compound; case; functional; TS energy vs. gas-phase reactant [eV]
reaction MoHCp(CO)3* → MoCp(CO)3* + H* on Mo(110) precovered with 1.7 (Cp) per nm²; surface cell area 1.75 nm²; RPBE//rev-vdW-DF2; -2.77